Computed values

NiAl (Pm-3m), In on Ni's site by r2SCAN -> ΔV_rel, 216-site supercell 14.1 Å3, nearest defect atom–Al distance 2.66 Å, Bader charge on the In point-defect atom -0.99 e
beta-silicon nitride, Ag at an interstitial site, in its lowest form at each charge by r2SCAN (remark: not checked against measurements) -> relaxation volume (charge state +1, electron reservoir at the VBM) 4.1 Å3, relaxation volume for q = +1, E_F at the CBM 6.5 Å3, dE_f/dε_∥ ((001) biaxial strain, tension positive, charge state +1, E_F = E_VBM) -168 meV/%, dE^f/dε under [100] uniaxial tension, charge state +1, E_F = E_V -49 meV/%
β-gallia (C2/m), pair made of Ga-site Ge and a vacancy on the O sublattice, in its lowest form at each charge by DD-r2SCAN (remark: not checked against measurements) -> relaxation volume (charge state +1, electron reservoir at the VBM) -3.1 Å3, relaxation volume for q = +1, E_F at the CBM 4.1 Å3, dE_f/dε_∥ ((001) biaxial strain, tension positive, charge state +1, E_F = E_VBM) 92 meV/%, dE^f/dε under [100] uniaxial tension, charge state +1, E_F = E_V -57 meV/%
gallium(III) nitride, pair made of N-site As and a vacancy on the N sublattice, in its lowest form at each charge by DD-r2SCAN (remark: not checked against measurements) -> relaxation volume (charge state +1, electron reservoir at the VBM) 15.9 Å3, relaxation volume for q = +1, E_F at the CBM 21.9 Å3, dE_f/dε_∥ ((001) biaxial strain, tension positive, charge state +1, E_F = E_VBM) -288 meV/%, dE_f/dε for uniaxial stress ∥ [100] (ε > 0 in tension, q = +1, E_F = E_VBM, min. over orientations) -134 meV/%, max. dE_f/dε over orientations (uniaxial stress ∥ [100], tensile ε > 0, q = +1, E_F = E_VBM) -56 meV/%
nickel, Co on a lattice site by RPBE (remark: this method missed its lab check) -> relaxation volume ΔV_rel 0.0 Å3, slope of the defect formation energy versus biaxial strain in the (111) plane (tensile positive) 0 meV/%, dE_f/dε (uniaxial stress ∥ [100], tensile ε > 0) 0 meV/%
cuprite dicopper oxide, pair made of O-site Cl and H at an interstitial site, in its lowest form at each charge by r2SCAN (remark: not checked against measurements) -> relaxation volume (charge state -1, electron reservoir at the VBM) -4.5 Å3, relaxation volume for q = -1, E_F at the CBM -7.4 Å3
4H-silicon carbide, Co at an interstitial site, in its lowest form at each charge by DD-r2SCAN (remark: not checked against measurements) -> relaxation volume (charge state -1, electron reservoir at the VBM) 7.8 Å3, relaxation volume for q = -1, E_F at the CBM 7.3 Å3, dE_f/dε_∥ ((001) biaxial strain, tension positive, charge state -1, E_F = E_VBM) -170 meV/%, dE^f/dε under [100] uniaxial tension, charge state -1, E_F = E_V -68 meV/%
cubic boron nitride, B-site vanadium, in its lowest form at each charge by DD-r2SCAN (remark: not checked against measurements) -> relaxation volume (charge state -1, electron reservoir at the VBM) 12.4 Å3, relaxation volume for q = -1, E_F at the CBM 11.8 Å3, dE_f/dε_∥ ((001) biaxial strain, tension positive, charge state -1, E_F = E_VBM) -499 meV/%, dE_f/dε for uniaxial stress ∥ [110] (ε > 0 in tension, q = -1, E_F = E_VBM, min. over orientations) -275 meV/%, max. dE_f/dε over orientations (uniaxial stress ∥ [110], tensile ε > 0, q = -1, E_F = E_VBM) -229 meV/%
monoclinic hafnium dioxide, pair made of O-site C and O-site N, in its lowest form at each charge by HSE06 (remark: not checked against measurements) -> relaxation volume (charge state +1, electron reservoir at the VBM) 1.2 Å3, relaxation volume for q = +1, E_F at the CBM 1.2 Å3, dE_f/dε_∥ ((001) biaxial strain, tension positive, charge state +1, E_F = E_VBM) 52 meV/%, dE^f/dε under [100] uniaxial tension, charge state +1, E_F = E_V -9 meV/%
Au (Fm-3m), Ir on Au's site by RPBE (remark: the same calculation in PBEsol missed its lab check) -> relaxation volume ΔV_rel -4.4 Å3, slope of the defect formation energy versus biaxial strain in the (111) plane (tensile positive) 19 meV/%, dE_f/dε (uniaxial stress ∥ [100], tensile ε > 0) 3 meV/%
aluminum nitride, pair made of Al-site Mg and a vacancy on the N sublattice, in its lowest form at each charge by DD-r2SCAN (remark: not checked against measurements) -> relaxation volume in charge state 0 2.7 Å3, formation energy sensitivity to equibiaxial tensile strain in the (001) plane for the defect with charge 0, ∂E_form/∂ε -77 meV/%, lowest slope of formation energy vs. tensile strain among defect orientations, uniaxial stress along [100], charge 0 -30 meV/%, rate of change of the formation energy with uniaxial-stress tensile strain along [100], q = 0, highest value over orientations -23 meV/%
silicon, pair made of C on a lattice site and Cl at an interstitial site, in its lowest form at each charge by r2SCAN -> relaxation volume (charge state +1, electron reservoir at the VBM) -3.5 Å3, relaxation volume for q = +1, E_F at the CBM -6.3 Å3, lowest (most negative or least positive) strain derivative of the formation energy among defect orientations, (001) biaxial tension, charge state +1, Fermi level at the valence band maximum 9 meV/%, largest (most positive) strain derivative of the formation energy among defect orientations, (001) biaxial tension, charge state +1, Fermi level at the valence band maximum 40 meV/%, dE_f/dε for uniaxial stress ∥ [110] (ε > 0 in tension, q = +1, E_F = E_VBM, min. over orientations) -76 meV/%, max. dE_f/dε over orientations (uniaxial stress ∥ [110], tensile ε > 0, q = +1, E_F = E_VBM) 99 meV/%
hafnium orthosilicate (I4_1/amd), oxygen–silicon divacancy, in its lowest form at each charge by DD-r2SCAN (remark: not checked against measurements) -> relaxation volume (charge state -2, electron reservoir at the VBM) 5.6 Å3, relaxation volume for q = -2, E_F at the CBM -2.2 Å3, dE_f/dε_∥ ((001) biaxial strain, tension positive, charge state -2, E_F = E_VBM) -98 meV/%, dE_f/dε for uniaxial stress ∥ [100] (ε > 0 in tension, q = -2, E_F = E_VBM, min. over orientations) -89 meV/%, max. dE_f/dε over orientations (uniaxial stress ∥ [100], tensile ε > 0, q = -2, E_F = E_VBM) -4 meV/%
α-quartz silicon dioxide (P3_221), Si-site Al, in its lowest form at each charge by HSEsol (remark: not checked against measurements) -> relaxation volume in charge state 0 8.3 Å3
titanium mononitride, Ti-site Ag by PBEsol (remark: not checked against measurements) -> relaxation volume ΔV_rel 5.9 Å3, slope of the defect formation energy versus biaxial strain in the (001) plane (tensile positive) -178 meV/%, dE_f/dε (uniaxial stress ∥ [100], tensile ε > 0) -74 meV/%
diamond (carbon), Tc on a lattice site, in its lowest form at each charge by r2SCAN -> relaxation volume (charge state -1, electron reservoir at the VBM) 13.6 Å3, relaxation volume for q = -1, E_F at the CBM 12.7 Å3, dE_f/dε_∥ ((001) biaxial strain, tension positive, charge state -1, E_F = E_VBM) -682 meV/%, dE^f/dε under [110] uniaxial tension, charge state -1, E_F = E_V -336 meV/%
α-aluminium oxide (R-3c), Ni at an interstitial site, in its lowest form at each charge by HSE06 (remark: not checked against measurements) -> relaxation volume (charge state +2, electron reservoir at the VBM) 11.3 Å3, relaxation volume for q = +2, E_F at the CBM 27.7 Å3
copper (Fm-3m), Cl at an interstitial site, most stable site, Cl next to 6 Cu by r2SCAN (remark: rough, from a coarse k-mesh) -> relaxation volume ΔV_rel 27.6 Å3
C54 titanium disilicide (Fddd), pair made of Si-site B and a vacancy on the Si sublattice, in the lowest form on its migration path by PBEsol (remark: a rival form or path lies close; not checked against measurements) -> relaxation volume ΔV_rel -5.7 Å3
Al3Ni2 (P-3m1), interstitial H diffusion, at the highest saddle for diffusion in three dimensions, H next to 2 Al and 2 Ni by r2SCAN (remark: rough, from a coarse k-mesh) -> relaxation volume ΔV_rel 3.2 Å3
cubic indium sesquioxide, Na at an interstitial site, in the lowest form on its migration path by HSE06 (remark: a rival form or path lies close; not checked against measurements) -> relaxation volume (charge state +1, electron reservoir at the VBM) 7.9 Å3, relaxation volume for q = +1, E_F at the CBM 13.9 Å3
L12 Al3Sc (Pm-3m), Ru on Al's site by RPBE (remark: not checked against measurements) -> relaxation volume ΔV_rel -2.8 Å3, lower bound over defect orientations of the formation energy change per unit tensile biaxial strain in the (001) plane 16 meV/%, (dE_f/dε_∥)_max over orientations, (001) biaxial strain, tension positive 26 meV/%, minimum ∂E_form/∂ε over orientations, uniaxial tension along [100] with lateral relaxation 6 meV/%, strain sensitivity of the defect formation energy under [100] uniaxial tensile stress, signed maximum over orientations 15 meV/%
dizirconium silicide (I4/mcm), off-center Cl on the Zr site by r2SCAN -> ΔV_rel, 192-site supercell 4.5 Å3, nearest defect atom–Zr distance 2.50 Å, Cl defect-atom offset from the site center, Δr 1.06 Å
germanium, B at an interstitial site, in the lowest form on its migration path by PBEsol (remark: a rival form or path lies close; the same calculation in r2SCAN missed its lab check) -> relaxation volume (charge state +1, electron reservoir at the VBM) 17.9 Å3, relaxation volume for q = +1, E_F at the CBM 25.0 Å3